Computed values

Compound & Space group & Theory & Result \\
\hline
AuBa2P & No. 160 & PBEsol on HSE06 bands + SOC & electron mobility at 300 K (mean over directions) 89.94 cm²/(V s); electron mobility at 300 K (in the basal plane) 94.23 cm²/(V s); electron mobility at 300 K (along c) 81.38 cm²/(V s) \\
NiCuP2 & P-3m1 & PBEsol & bulk modulus 151 GPa \\